Q: What does rev-vdW-DF2 give for the reaction Ni(tmeda)Cl2* + Al(CH3)2* → Ni(tmeda)Cl* + Al(CH3)2Cl* on Al-terminated Ni2Al3(10-11) (tmeda: tetramethylethylenediamine) (remark: this method puts whole depositions too far uphill)?
A: The reaction energy at infinite separation of the adsorbed species is -0.54 eV.

Task: estimate the r2SCAN+rVV10//rev-vdW-DF2 result for SiH3Cl(ads) → SiH2Cl(ads) + H(ads) on Si-terminated CoSi2(111), CO-precovered at 3.6 nm⁻² (slab area 1.12 × 10⁻¹⁴ cm² per cell) (remark: not checked against measurements).
Answer: reaction energy at infinite separation of the adsorbed species -0.61 eV

Task: estimate the RPBE//rev-vdW-DF2 result for the reaction CH3CCHCCH2* → CH2CCHCCH2* + H* on Al/Cu-terminated η2-CuAl(001) (axes b < c < a) (remark: not checked against measurements).
Answer: reaction energy at infinite separation of the adsorbed species 0.60 eV

Task: estimate the RPBE//r2SCAN+rVV10 result for the etch step *RuF4 + *F → RuF5(g) (the Ru is an adatom, and takes F from the terrace) on Ru(10-10) at a terrace loading of 4.4 F/nm² (periodic surface cell, 0.92 nm² in area) (remark: not checked against measurements; a structure isn't fully relaxed; its electronic state is in doubt; other bonds change too; r2SCAN+rVV10's magnetism here may be an artefact; the open-shell product is less sure).
Answer: ΔE_rxn (to separated products) 3.56 eV, desorption energy of the product molecule 3.37 eV and energy to desorb the gaseous product from its lowest-energy adsorbed form found 3.32 eV

Task: estimate the optB88-vdW//rev-vdW-DF2 result for the elementary step Si3H8* → SiH3SiHSiH3* + H* on the Si termination of TaSi2(10-12) at 7.9 nm⁻² Br precoverage (slab area 1.53 × 10⁻¹⁴ cm² per cell) (remark: not checked against measurements; the surface itself rearranges; an adsorbed state may be short-lived; it may split as it lands; the layer has a lower arrangement that the search missed; may include a further rebuilding of the surface).
Answer: reaction energy at infinite separation of the adsorbed species 0.69 eV

Task: estimate the RPBE//rev-vdW-DF2 result for the WSi2(112) surface reaction Si3H8* → SiH3SiH2SiH2* + H* (tetragonal structure, Si-terminated slab, 9.6 at./nm² of preadsorbed Si) (slab area 1.24 × 10⁻¹⁴ cm² per cell) (remark: not checked against measurements; the surface itself rearranges).
Answer: reaction energy at infinite separation of the adsorbed species -0.90 eV

Task: estimate the PBE0-D3(BJ) on r2SCAN+rVV10 geometries result for the reaction Si-O + HCl → Si-Cl + H-O of one molecule with one Si-O bond in low-density a-SiO2 (at a typical Si–O–Si linkage of 129°, breaking bond 1.62 Å, target Si bonded to 4 O, leaving O to 2 Si) (remark: the same calculation in r2SCAN+rVV10 missed its lab check on reaction energies; the glass is a bond-switching model).
Answer: product-state energy with the free molecule plus empty glass as the zero of energy (negative = more stable) 0.99 eV

Q: What does r2SCAN+rVV10 give for the reaction OH* + tBuOH → OtBu* + H2O (surface group's replacement) on hydroxylated wurtzite ZnO(0001) with 5.6 bridging OH/nm² (slab model with a 1.08 nm² lateral cell) (remark: not checked against measurements; the polar slab has an unscreened field; the product isn't quite the equation's)?
A: The energy of reaction between isolated reactants and isolated products is 0.03 eV, the pre-desorption reaction energy, from separated reactants to adsorbed products is -1.35 eV and the desorption energy E_des (gaseous product) is 1.38 eV.

Q: What does rev-vdW-DF2 give for the reaction Ru(Me-amd)2* → Ru(Me-amd)* + Me-amd* on Al/Ru-terminated RuAl(110) (Me-amd: N,N'-dimethylacetamidinate) (remark: this method puts whole depositions too far uphill)?
A: The reaction energy at infinite separation of the adsorbed species is 0.59 eV.

Q: What does optB88-vdW//rev-vdW-DF2 give for the elementary step BHCl* + * → BH* + Cl* on Rh(100) (remark: not checked against measurements)?
A: The reaction energy at infinite separation of the adsorbed species is -1.12 eV.

Task: estimate the r2SCAN+rVV10 result for the etch step (*Si)SiH3 + *Si-H → *Si-*Si + SiH4(g) (SiH4 leaving, with a neighbour's H; once the site has reacted with 2 H2) on Si(110), with one H on each top Si atom (1.25 nm² cell) (remark: not checked against measurements; may include the relief of strain in an etched pit).
Answer: energy change to the adsorbed products prior to desorption -0.07 eV

Task: estimate the optB88-vdW//rev-vdW-DF2 result for the reaction Ir(MeCp)(chd)* + O* → Ir(cyclo[CH2CHCHCHCHCH])(MeCp)* + OH* on Ir(100) (chd: 1,3-cyclohexadiene) (remark: this method puts whole depositions too far uphill; an adsorbate's ring lies on the surface, and has nearly left its metal; a bond is so stretched that an adsorbate may be little more than its pieces).
Answer: reaction energy at infinite separation of the adsorbed species -1.11 eV

Task: estimate the rev-vdW-DF2 result for SiCl3N(C(CH3)(NCH3))(CH3)(ads) → Me-amd(ads) + SiCl3(ads) on NiSi(010) with Ni/Si termination (axes b < a < c) (Me-amd: N,N'-dimethylacetamidinate) (remark: not checked against measurements; a lower, chelated state may have been missed).
Answer: reaction energy at infinite separation of the adsorbed species -1.07 eV

Task: estimate the r2SCAN+rVV10 result for the etch step *TaOCl + *Cl → TaOCl2(g) (the Ta is an adatom, and takes Cl from the terrace) on Ta(110) at a terrace loading of 4.9 Cl/nm² (periodic surface cell, 1.23 nm² in area) (remark: not checked against measurements).
Answer: reaction energy with the products still adsorbed 0.44 eV

Task: estimate the optB88-vdW//rev-vdW-DF2 result for the reaction HiPr-amd* → iPr-amd* + H* on Al-terminated NiAl(100) (HiPr-amd: N,N'-diisopropylacetamidine, iPr-amd: N,N'-diisopropylacetamidinate) (remark: not checked against measurements).
Answer: reaction energy at infinite separation of the adsorbed species -0.56 eV

Task: estimate the RPBE//r2SCAN+rVV10 result for the reaction TiCl4 → TiCl3* + Cl* (dissociative adsorption) on bare TiN(100) (1.16 nm² cell) (remark: not checked against measurements; a structure isn't fully relaxed).
Answer: energy of reaction, from isolated reactants to product -1.19 eV

Task: estimate the RPBE//r2SCAN+rVV10 result for the etch step (*N)TiF3 + HCl(g) → *NH + TiClF3(g) (HCl breaking the last Ti-N back bond; once the site has reacted with 2 HF; Ti in place of the reacting Si atom; the site also has a dative bond to *NH; the site also has a dative bond to *NH2) on (0001) surface of β-Si3N4 terminated by NH2 (6.0 nm⁻²) and NH (6.0 nm⁻²) (simulation box with 1.50 nm² in-plane area) (remark: not checked against measurements; the reference surface relaxed to a lower form).
Answer: E(separated products) − E(separated reactants) -1.70 eV, energy change on forming the adsorbed products from the separated reactants 0.00 eV and desorption energy E_des of the volatile product -1.70 eV

Task: estimate the r2SCAN+rVV10//rev-vdW-DF2 result for the reaction NiCp2* + O* → Ni(Cp)* + cyclo[CH(O)CHCHCHCH]* on Ni(111) (remark: this method puts whole depositions too far uphill).
Answer: reaction energy at infinite separation of the adsorbed species -0.73 eV

Task: estimate the r2SCAN+rVV10 result for the reaction Al-O + HCl → Al-Cl + H-O of one molecule with one Al-O bond in Al2SiO5 glass (single representative site, r(Al–O) = 1.81 Å, 4 O on the attacked Al, 1 Si + 2 Al on the leaving O, angles to the bond 112°/122°) (remark: this method missed its lab check on reaction energies; a learned potential made the glass; other bonds change too; the search is unsure in glasses with a metal).
Answer: product-state energy with the free molecule plus empty glass as the zero of energy (negative = more stable) 1.28 eV

Q: What does RPBE//rev-vdW-DF2 give for SiH3N(CH3)2* → N(CH3)2* + SiH3* on Si-terminated NbSi2(10-12) with 13.7 preadsorbed Si atoms/nm² (slab area 1.53 × 10⁻¹⁴ cm² per cell) (remark: not checked against measurements; the surface itself rearranges; the layer rearranges into a higher form than its reference, and a lower one may exist; the layer has a lower arrangement that the search missed)?
A: The reaction energy at infinite separation of the adsorbed species is -0.84 eV.

Task: estimate the optB88-vdW//rev-vdW-DF2 result for the reaction CNH* → NH* + C* on Si/Ti-terminated Ti5Si3(0001) (remark: not checked against measurements; the program warned about an electronic state; an adsorbed atom has sunk below the surface).
Answer: reaction energy at infinite separation of the adsorbed species -3.38 eV

Q: What does optB88-vdW//rev-vdW-DF2 give for SiH2Cl2* → SiHCl2* + H* on a RuSi(110) slab (CsCl type, Ru/Si-terminated) with a preadsorbed Cl coverage of 7.2 nm⁻² (slab area 0.97 × 10⁻¹⁴ cm² per cell) (remark: not checked against measurements; the layer rearranges into a higher form than its reference, and a lower one may exist; an adsorbed state may be short-lived)?
A: The reaction energy at infinite separation of the adsorbed species is -0.01 eV.

Q: What does rev-vdW-DF2 give for the reaction ZrCp2Cl2* → ZrCp2Cl* + Cl* on Si-terminated ZrSi2(021) (axes c < a < b) (remark: this method puts whole depositions too far uphill)?
A: The reaction energy at infinite separation of the adsorbed species is -0.37 eV.

Task: estimate the PBE0-D3(BJ) on r2SCAN+rVV10 geometries result for the reaction Si-CH3 + HBr → Si-Br + CH4 of one molecule with one Si-CH3 bond in OSG (SiCOH) with one methyl group per three Si atoms (modeled as Si30C10O55H30) (typical-bond average, N = 3) (remark: the same calculation in r2SCAN+rVV10 missed its lab check on reaction energies; the glass is a bond-switching model).
Answer: reaction energy (relative to the gas-phase molecule and pristine glass, by-product in the gas phase, negative if exothermic) -0.92 eV

Q: What does rev-vdW-DF2 on r2SCAN+rVV10 geometries give for the reaction Ge-Ge + CH3OH → Ge-OCH3 + H-Ge of one molecule with one Ge-Ge bond in GeSe glass (representative site, bond length 2.72 Å, first shell of attacked Ge: 2 Se + 1 Ge, first shell of leaving Ge: 2 Se + 2 Ge at 114°, 115°, 127° to the bond) (remark: the same calculation in r2SCAN+rVV10 missed its lab check on reaction energies; a learned potential made the glass; includes a lasting rearrangement of the glass)?
A: The product-state energy with the free molecule plus empty glass as the zero of energy (negative = more stable) is 1.22 eV.

Q: What does optB88-vdW//rev-vdW-DF2 give for the reaction Al(CH3CH(CH2)CH3)(CH3O)* → Al(CH3CH(CH2)CH3)* + CH3O* on Al-terminated D023-ZrAl3(110) (remark: this method puts whole depositions too far uphill)?
A: The reaction energy at infinite separation of the adsorbed species is 0.25 eV.

Q: What does r2SCAN+rVV10//rev-vdW-DF2 give for the reaction SiH2I2* → SiH2I* + I* on Si-terminated Mo3Si(110) precovered with 8.9 Cl per nm² (1.35 nm² cell) (remark: not checked against measurements; it may split as it lands; the layer rearranges into a higher form than its reference, and a lower one may exist)?
A: The reaction energy at infinite separation of the adsorbed species is 1.51 eV.

Q: What does r2SCAN on r2SCAN+rVV10 geometries give for the reaction Se-Se + CH3OH → Se-OCH3 + H-Se of one molecule with one Se-Se bond in GeSe2 glass (d(Se–Se) = 2.34 Å for a single typical bond, attacked Se: 1 Se, 1 Ge, leaving Se: 1 Se, 1 Ge, 98° to the bond) (remark: the same calculation in r2SCAN+rVV10 missed its lab check on reaction energies; a learned potential made the glass; counted from a lower form of the glass)?
A: The product-state energy with the free molecule plus empty glass as the zero of energy (negative = more stable) is 1.36 eV.

Q: What does optB88-vdW//rev-vdW-DF2 give for the reaction Mo(CH2CHCH2)Cp(CO)2* → Mo(CH2CHCH2)(CO)2* + (Cp)* on Mo(111) (remark: this method puts whole depositions too far uphill)?
A: The reaction energy at infinite separation of the adsorbed species is -1.01 eV.

Q: What does r2SCAN+rVV10//rev-vdW-DF2 give for the reaction Al(CH3CH(CH2)CH3)2* → Al(CH3CH(CH2)CH3)* + CH3CH(CH2)CH3* on Al/Cu-terminated θ-CuAl2(101) (remark: this method puts whole depositions too far uphill)?
A: The reaction energy at infinite separation of the adsorbed species is -0.21 eV.

Q: What does RPBE//r2SCAN+rVV10 give for the reaction SiH3* → SiH2* + H* (further dissociation; following SiH4 → SiH3* + H*; the grafted Si is bonded to one Al of the surface) on clean Al(111) (slab model with a 1.10 nm² lateral cell) (remark: not checked against measurements; other bonds change too)?
A: The reaction energy (negative = exothermic) is 0.08 eV.

Q: What does RPBE//r2SCAN+rVV10 give for the reaction F* + H* → HF(g) (recombinative desorption) at the two atoms of one dimer (Ge-F and Sn-H) on clean Ge(001)-(2×1) apart from the reaction site (slab model with a 2.56 nm² lateral cell) (remark: not checked against measurements)?
A: The reaction energy with products at infinite separation is 0.66 eV, the ΔEr to the adsorbed product state, prior to desorption is 0.67 eV and the desorption energy E_des (gaseous product) is -0.01 eV.